Q: What does Band-to-band tunnelling model with HSE06 gap and PBE momentum matrix elements give for AlGa3N4 (wurtzite, doping 2.4E+16 cm⁻³, layer thickness 20 µm)?
A: The log10 of the tunnelling current at breakdown is -13.2 A/cm².

Q: What does band-to-band tunnelling in the simulated diode, from HSE06-matched PBE bands give for a 0.8-µm-thick AlAs layer doped at 5 × 10¹⁵ cm⁻³ (remark: an upper limit)?
A: The log10 of the tunnelling current at breakdown is -20 A/cm².

Task: estimate the VASP (PBE) result for 9 µm of 4H-BP, doped to 2e15 cm⁻³ (remark: an upper limit).
Answer: log10 of the tunnelling current at breakdown -20 A/cm²

Task: estimate the Band-to-band tunnelling model with HSE06 gap and PBE momentum matrix elements result for 5 µm of 2H-AlN, doped to 3e16 cm⁻³.
Answer: log10 of the tunnelling current at breakdown -10.1 A/cm²

Q: What does Band-to-band tunnelling model with HSE06 gap and PBE momentum matrix elements give for 1 × 10¹⁶ cm⁻³ doped 4H-SiC with a thickness of 10 µm (remark: an upper limit)?
A: The log10 of the tunnelling current at breakdown is -20 A/cm².

Task: estimate the VASP (mBJ) result for a 0.95-µm-thick Al3GaSb4 layer doped at 1 × 10¹⁵ cm⁻³ (remark: an upper limit).
Answer: log10 of the tunnelling current at breakdown -20 A/cm²

Q: What does VASP (mBJ) give for a 1.5-µm-thick Al3InAsP3 layer doped at 1 × 10¹⁵ cm⁻³ (remark: an upper limit)?
A: The log10 of the tunnelling current at breakdown is -20 A/cm².

Q: What does band-to-band tunnelling in the simulated diode, from HSE06-matched PBE bands give for a 1-µm-thick Ga4AsP3 layer doped at 1 × 10¹⁵ cm⁻³ (remark: an upper limit)?
A: The log10 of the tunnelling current at breakdown is -20 A/cm².

Q: What does VASP (mBJ) give for 0.68 µm of AlInP2, doped to 1e15 cm⁻³ (remark: an upper limit)?
A: The log10 of the tunnelling current at breakdown is -20 A/cm².

Q: What does VASP (PBE) give for 10 µm of 4H-BN, doped to 2e15 cm⁻³ (remark: an upper limit)?
A: The log10 of the tunnelling current at breakdown is -20 A/cm².

Q: What does VASP (mBJ) give for 1.4 um Al4AsSb3 (dopant conc. 3E+16 cm-3) (remark: an upper limit)?
A: The log10 of the tunnelling current at breakdown is -20 A/cm².

Task: estimate the Band-to-band tunnelling model with HSE06 gap and PBE momentum matrix elements result for a 20-µm-thick wurtzite AlGaN2 drift layer doped at 4×10¹⁵ cm⁻³.
Answer: log10 of the tunnelling current at breakdown -18.7 A/cm²

Q: What does Band-to-band tunnelling model with HSE06 gap and PBE momentum matrix elements give for 3C-Al2GaInN4 (thickness 10 µm, doping 1e16 cm⁻³)?
A: The log10 of the tunnelling current at breakdown is -10.8 A/cm².

Q: What does band-to-band tunnelling in the simulated diode, from HSE06-matched PBE bands give for a 1.52-µm-thick (GeSi)(Si) layer doped at 2 × 10¹⁵ cm⁻³ (remark: an upper limit)?
A: The log10 of the tunnelling current at breakdown is -20 A/cm².

Q: What does band-to-band tunnelling in the simulated diode, from HSE06-matched PBE bands give for 1.4 µm of Al2Ga2As3P, doped to 1e15 cm⁻³ (remark: an upper limit)?
A: The log10 of the tunnelling current at breakdown is -20 A/cm².

Q: What does band-to-band tunnelling in the simulated diode, from HSE06-matched PBE bands give for 0.5 µm of AlGaAs2, doped to 5e16 cm⁻³?
A: The log10 of the tunnelling current at breakdown is -16.6 A/cm².

Task: estimate the Quantum ESPRESSO (PBE) result for a 20-micron zincblende BN film with a doping level of 4 x 10^15 cm^-3 (remark: an upper limit).
Answer: log10 of the tunnelling current at breakdown -20 A/cm²

Task: estimate the Band-to-band tunnelling model with HSE06 gap and PBE momentum matrix elements result for a 20 µm 4H-Al3GaN4 drift layer doped at 4×10¹⁵ cm⁻³.
Answer: log10 of the tunnelling current at breakdown -13.9 A/cm²

Task: estimate the Band-to-band tunnelling model with HSE06 gap and PBE momentum matrix elements result for 32 µm of 3C-C, doped to 2e15 cm⁻³ (remark: an upper limit).
Answer: log10 of the tunnelling current at breakdown -20 A/cm²

Q: What does band-to-band tunnelling in the simulated diode, from HSE06-matched PBE bands give for 0.9 um Ga2AsP (dopant conc. 1.5E+16 cm-3)?
A: The log10 of the tunnelling current at breakdown is -19 A/cm².

Task: estimate the VASP (mBJ) result for a 1.5-µm-thick Al3InP4 layer doped at 2 × 10¹⁵ cm⁻³ (remark: an upper limit).
Answer: log10 of the tunnelling current at breakdown -20 A/cm²

Task: estimate the Band-to-band tunnelling model with HSE06 gap and PBE momentum matrix elements result for 20 µm of 3C-GaInN2, doped to 2e15 cm⁻³.
Answer: log10 of the tunnelling current at breakdown -10.5 A/cm²

Task: estimate the VASP (mBJ) result for 0.95 µm of GaInP2, doped to 3e16 cm⁻³ (remark: an upper limit).
Answer: log10 of the tunnelling current at breakdown -20 A/cm²

Q: What does VASP (mBJ) give for 1.4 um Al2GaInP4 (dopant conc. 3E+16 cm-3) (remark: an upper limit)?
A: The log10 of the tunnelling current at breakdown is -20 A/cm².